We ran r2SCAN+SOC on electrons in Bi2In2Se5 (P-3m1) (remark: The undoped crystal's own electrons and holes change the coefficient by 10 μV/K or more up to 10²¹ per cm³ at 300 K, up to 10²¹ at 600 K and up to 10²¹ at 900 K, and the second set's often at heavier doping and lower temperature too. Those values, of which some even have their sign reversed, hang on the overlap, and on giving electrons and holes the same relaxation time. r2SCAN can close a real gap. HSE06 gives these bands no gap) and found that its S (900 K, doping 1e+18 cm⁻³) is -3 μV/K and its S (900 K, doping 1e+20 cm⁻³) is -7 μV/K.
When DyFeC$_2$ (#38) is calculated with r2SCAN meta-GGA (remark: With all its spins parallel, the crystal lies 20 meV per spin above this order in r2SCAN, which is far more than in the model. So its spins don't follow the model, and none of these values can be relied on), the θ$_{CW}$ without 4f moments is 226 K.
When Ti$_2$Mn$_3$Al (#194) is calculated with r2SCAN+SOC, the magnetocrystalline anisotropy constant is 0.038 MJ/m³ and the magnetocrystalline anisotropy (MCA) is 0.0070 meV per magnetic atom.
We ran r2SCAN meta-GGA on LiAc$_4$AuO$_8$ (#65) and found that its Au quadrupolar coupling constant C$_Q$ (absolute value) is 281 MHz and its max. NQR freq. (Au) is 140 MHz.
We ran r2SCAN+SOC on CrPt$_5$Sb (#123) and found that its local orbital moment on Cr for spin quantisation along the c axis is 0.146 μB, its local orbital moment on Sb for spin quantisation along the c axis is -0.003 μB, its m$_L$(Cr) with spins along the a direction is 0.110 μB and its m$_L$(Sb) with spins along the a direction is 0.001 μB.
When recoil-free γ-ray resonance absorption by gold-197 in Y$_3$Au$_2$Al$_3$ (#189) is calculated with r2SCAN meta-GGA, the nuclear quadrupole splitting of Au is 1.37 mm/s, the main component V$_{zz}$ of the EFG tensor at Au is 12.9 ×10²¹ V/m² and the η of the EFG at Au is 0.00.
When interstitial B in KBH4 (P42/nmc) is calculated with DD-RSH-CAM (remark: further charges may be stable), the (3+/+) transition level above the valence band is 2.88 eV, the (3+/+) transition level below the conduction band is 7.12 eV, the (+/0) donor level above the valence band is 5.80 eV, the (+/0) donor level below the conduction band is 4.20 eV, the (0/-) acceptor level above the valence band is 6.65 eV and the (0/-) acceptor level below the conduction band is 3.36 eV.
We ran r2SCAN meta-GGA on Hf$_2$PtCu$_3$ (#99) and found that its main component V$_{zz}$ of the EFG tensor at Pt is -16.8 ×10²¹ V/m² and its η of the EFG at Pt is 0.00.
When a substitutional F impurity at the Te site in alpha-As$_2$Te$_3$ (#12) (on the 4i (0.28, 0, 0.34) site) is calculated with r2SCAN+rVV10 with HSE06 band edges, the (+/-) transition level above the valence band is 0.51 eV and the (+/-) transition level below the conduction band is 0.25 eV.
We ran r2SCAN meta-GGA on Sc$_4$CN (#12) and found that its (ρλ)_max (worst transport axis) is 85.9 ×10⁻¹⁶ Ω m².
We ran r2SCAN meta-GGA on the Tm/AlGaN$_2$(0001) metal-semiconductor junction and found that its energy per unit interface area is -2.41 J/m².
When KNaAl$_2$O(AsO$_4$)$_2$ (#62) (300 K) is calculated with r2SCAN meta-GGA, the cutoff frequency for 50% of the phonon heat transport is 246 cm⁻¹.
When NbCoP (#62) is calculated with r2SCAN+SOC, the magnetocrystalline anisotropy constant is 0.58 MJ/m³, the magnetocrystalline anisotropy (MCA) is 0.14 meV per magnetic atom, the magnetocrystalline anisotropy field μ₀H_A is 6.1 T, the dimensionless magnetic hardness (κ) is 3.58 and the theoretical (BH)_max is 11 kJ/m³.
When Mg2Rh5BeB2 (P4/mbm) is calculated with r2SCAN+SOC (remark: The undoped crystal's own electrons and holes change the coefficient by 10 μV/K or more up to 10²¹ per cm³ at 300 K, up to 10²¹ at 600 K and up to 10²¹ at 900 K, and the second set's often at heavier doping and lower temperature too. Those values hang on the overlap, and on giving electrons and holes the same relaxation time. r2SCAN can close a real gap), the Seebeck tensor component S$_{aa}$ at 300 K without doping is -7 μV/K, the Seebeck tensor component S$_{aa}$ at 600 K without doping is -9 μV/K, the Seebeck tensor component S$_{aa}$ at 900 K without doping is -7 μV/K and the Seebeck coefficient S$_c$ of the undoped material at 300 K is 5 μV/K.
We ran r2SCAN meta-GGA on Zr$_3$Rh$_2$AuAl$_3$ (#189) and found that its main component V$_{zz}$ of the EFG tensor at Au is 26.5 ×10²¹ V/m², its η of the EFG at Au is 0.00, its Au quadrupolar coupling constant C$_Q$ (absolute value) is 350 MHz and its max. NQR freq. (Au) is 175 MHz.
We ran HSE06+SOC on MgP$_2$ (#64) and found that its intrinsic Seebeck coefficient at 600 K is -554 μV/K.